Cd2PbSSe2 [I-4m2, no. 119]
functional: GGA-PBE
remark: doubtful
hole mass (harmonic mean over directions): 1.105 m_e

In3BP3Sb [P3m1, no. 156]
functional: GGA-PBE
density of states within about 0.2 eV of the Fermi level: 0.221 states/eV per atom

Al [P6/mmm, no. 191]
functional: PET-OMat-S (machine-learned potential)
energy relative to the fcc structure: 117.8 meV/atom

α-V2O5 [Pmmn, no. 59], at 2 GPa
functional: PBE+U+D3(BJ)-ATM
static permittivity: 16.8
expt.: V2O5 (Pmmn) at ambient pressure: static permittivity = 13.84

Li9Sn4 [P63/mmc, no. 194], +0.8% biaxial strain in the (0001) plane
functional: GGA-PBE
lattice constant a: 4.783 Å
lattice constant c: 25.62 Å
density: 3.516 g/cm³
mean distance to the nearest neighbour: 2.816 Å
shortest distance from Sn to its first shell of neighbours: 2.692 Å
longest distance from Sn to its first shell of neighbours: 3.369 Å

HfZr2Ti2N5 [R3m], +2.4% biaxial strain in the (0001) plane
functional: GGA-PBEsol
volume: 11.0 Å³ per atom

CaSnSe2 [R-3m, no. 166]
functional: GGA-PBE
hole mass (harmonic mean over directions): 0.270 m_e

ReSSe [P-1, no. 2], -1% biaxial strain in the (001) plane
functional: PET-OMat-S+D3(BJ) (machine-learned potential)
energy relative to the unstrained cell: 3.409 meV/atom
mean in-plane stress, positive in tension: -2.860 GPa

PbOsPAs [P3m1, no. 156]
functional: GGA-PBEsol
volume: 23.6 Å³ per atom

BiSb5Se9, sheet, +2.4% uniaxial strain in its plane, at right angles to a shortest lattice vector, other dimensions held
functional: WC
electron affinity: 5.14 eV

Nb2CN [P4/mmm], +3% shear strain between [001] and [110]
functional: r²SCAN
mean Fermi velocity: 7.936 10⁵ m/s
energy relative to the unstrained cell: 4.328 meV/atom
shear stress: 4.319 GPa

TiTa3Nb2C3 [Cm, no. 8], +2% biaxial strain in the (001) plane, other dimensions held
functional: GGA-PBEsol
density of states within about 0.2 eV of the Fermi level: 0.384 states/eV per atom
energy relative to the unstrained cell: 18.29 meV/atom
mean in-plane stress, positive in tension: 10.44 GPa

ZnTiO3 [Pm-3m, no. 221], on the lattice of CdTiO3
functional: GGA-PBE
remark: doubtful
density of states within about 0.2 eV of the Fermi level: 0.103 states/eV per atom

Hf2TiSe3Te3, sheet, +1% biaxial strain in its plane
functional: GGA-PBE
mean distance to the nearest neighbour: 2.703 Å
height between the outermost atoms: 3.506 Å
shortest distance from Se to its first shell of neighbours: 2.588 Å
longest distance from Se to its first shell of neighbours: 2.698 Å

CsRbTiCl6 [F-43m, no. 216]
functional: SevenNet-0 (machine-learned potential)
longitudinal speed of sound in a polycrystal: 2.280 km/s
transverse speed of sound in a polycrystal: 1.064 km/s
elastic Debye temperature: 112.9 K

rutile CrO2 [P42/mnm], -2.4% biaxial strain in the (110) plane
functional: GGA-PBE
net moment: 0.67 μB per atom
expt.: unstrained CrO2 (rutile, P42/mnm): saturation moment per atom = 0.67 μB (0 K)

SiC7 [P-43m], +2.4% biaxial strain in the (001) plane, other dimensions held
functional: GGA-PBE
lowest optical phonon at the zone centre (negative if imaginary): 518.3 cm⁻¹

CdMg2Sb2 [P-3m1, no. 164]
functional: PW91
volume: 27.7 Å³ per atom

In2GaAl2P5 [Cm], +0.75% biaxial strain in the (100) plane
functional: optB88-vdW
hole mass (harmonic mean over directions): 0.267 m_e

zinc-blende GaSb, +4.5% biaxial strain in the (001) plane, other dimensions held
functional: vdW-DF2
lowest optical phonon at the zone centre (negative if imaginary): 159.4 cm⁻¹

SrInSn [Pnma]
functional: PBE+D3(BJ)
energy of formation: -0.55 eV per atom

PtTe2, sheet, +4% biaxial strain in its plane
functional: optB88-vdW
electron affinity: 4.29 eV

CuSiN2 [P-6m2, no. 187]
functional: optB86b-vdW
density of states within about 0.2 eV of the Fermi level: 0.266 states/eV per atom
mean Fermi velocity: 5.615 10⁵ m/s

matlockite-type SrFBr
functional: PBE+D3(BJ)
volume: 22.0 Å³ per atom